Q: What does r2SCAN ΔSCF on r2SCAN+rVV10 geometries give for a Mo atom (bonded to 6 F, and to 2 O of the surface) of intact adsorbed MoF6 on HfO2(-111) (monoclinic, hydroxylated, 2.3 terminal OH + 2.3 bridging OH + 2.3 H2O per nm²) (coverage 0.76 × 10¹⁴ cm⁻²) (remark: not checked against measurements; a bond of the surface opens; less sure, as electrons probably drifted into a level that the hole pulls down; less sure for a transition metal in a compound)?
A: The core-level Mo 3d5/2 binding-energy shift (relative to Mo bonded to 6 F in gaseous MoF6) is -4.23 eV and the final-state (screening) part of the Mo 3d5/2 shift (relative to Mo bonded to 6 F in gaseous MoF6) is -2.68 eV.

Task: estimate the r2SCAN ΔSCF on r2SCAN+rVV10 geometries result for a Mo atom (in Cl4HMo; bonded to H and 4 Cl) of reacted MoOCl4 (split into Cl4Mo (on H) and O (on Si)) on Si(100)-(2×1), with one H on each dimer atom (coverage 0.85 per nm²) (remark: not checked against measurements; other products may be lower; less sure, as electrons probably drifted into a level that the hole pulls down; about the mean of a spin-split line; less sure for a transition metal in a compound).
Answer: core-level Mo 3d5/2 binding-energy shift (relative to Mo bonded to O and 4 Cl in gaseous MoOCl4) -4.69 eV and final-state (screening) part of the Mo 3d5/2 shift (relative to Mo bonded to O and 4 Cl in gaseous MoOCl4) -1.64 eV